When BaCu2 in P6/mmm is calculated with LDA, the volume is 22.5 Å³ per atom.
We ran rev-vdW-DF2 on AlSbSiS in P3m1 and found that its electron effective mass is 0.23 electron masses.